Simulation summary

compound	symmetry	case	theory	remark	result	experimental value
CaMgIn intermetallic	P4/nmm, no. 129	at 2 GPa	HSE06	without LO-TO splitting	maximum zone-center phonon frequency (no LO-TO splitting) 247 cm^-1	-
Al2Cu2NiRhTa2	P-4m2, no. 115	using the Hf2RhNiCu2Al2 cell parameters	r2SCAN+rVV10	-	average DOS within approximately ±0.2 eV of the Fermi level 0.317 states/eV per atom	-
Ga2SSe2	Imm2, no. 44	under biaxial strain of +1% in the (001) plane	LDA	-	calculated band gap 1.12 eV	-
LaSc2InN (lanthanum scandium indium nitride)	P4/mmm, no. 123	-	HSE06	-	calculated band gap 0.00 eV	-
Sr4N2HI	R-3m, no. 166	-	HSE06	doubtful	hole conductivity effective mass (directional harmonic mean) 3.748 m0	-
RbNaTeI6	P312	-	PET-MAD-S 1.6 (machine-learned potential)	doubtful: it relaxed to a cell whose proportions differ from the given one's by over 8%	single-crystal elastic constant C44 5.38 GPa; Voigt-Reuss-Hill Poisson ratio ν_VRH 0.296; longitudinal sound speed in the polycrystalline material 2.005 km/s; speed of sound (shear waves, polycrystal) 1.080 km/s; elastic Debye temperature θD 97.57 K	-
CoZn2Al6 intermetallic	P-62m, no. 189	-	SevenNet-0 (machine-learned potential)	doubtful: it relaxed to a cell whose proportions differ from the given one's by over 8%	GH 2.81 GPa; isotropic Young's modulus in the Voigt–Reuss–Hill (VRH) scheme 8.31 GPa; single-crystal elastic constant C11 108.3 GPa; single-crystal elastic constant C12 93.25 GPa; single-crystal elastic constant C13 63.58 GPa; single-crystal elastic constant C33 53.24 GPa	-
MgB2C2	Pnnm, no. 58	-	r2SCAN	-	static relative permittivity 12.0	-
YFe2Ga2C (yttrium iron gallium carbide)	P4/mmm, no. 123	-	PET-OMat-S (machine-learned potential)	-	enthalpy of formation -0.36 eV per atom	-
LaHg3Si	Fmm2	-	AM05	-	average DOS within approximately ±0.4 eV of the Fermi level 0.363 states/eV per atom	-
Sr2PdAgP2 (strontium palladium silver phosphide)	P-6m2, no. 187	-	LDA	-	average DOS within approximately ±0.2 eV of the Fermi level 0.265 states/eV per atom	-
wurtzite beryllia	-	under biaxial strain of +1.5% in the (11-20) plane	r2SCAN	-	lattice parameter a 2.721 Å; c lattice constant 4.442 Å; volumetric mass density 2.949 g cm⁻³; average distance from each atom to its closest neighbor 1.650 Å; distance from beryllium to the closest atom in its first coordination shell 1.650 Å; longest Be–neighbour distance in the first coordination sphere 1.676 Å	unstrained BeO (hexagonal, P63mc): a = 2.7, c = 4.384 Å; unstrained BeO (wurtzite, P63mc): density = 3.01 g/cm³ (X-ray density)